Computed values

Task: estimate the DFT-PBEsol result for diffusion of the pair of substitutional Cl and a vacancy on Si sites along the coincidence interface of tetragonal WSi2(110) with Ti-terminated TiN(111) (commensurate 4:9 interface supercell, rotated 0.2°, TiN strained 1.2%/0.4%) (remark: the same calculation in r2SCAN missed its lab check; an idealized interface).
Answer: energy change on moving the defect from bulk WSi$_2$ to the boundary (negative if energetically favourable) -2.30 eV

Task: estimate the DFT-r2SCAN result for diffusion of the Si self-interstitial along the coincidence interface of tetragonal WSi2(110) with Ta-terminated WC-type TaN(0001) (commensurate 4:9 interface supercell, rotated 0.2°, TaN strained 3.1%/2.3%) (remark: this method missed its lab check; an idealized interface).
Answer: energy change on moving the defect from bulk WSi$_2$ to the boundary (negative if energetically favourable) -2.77 eV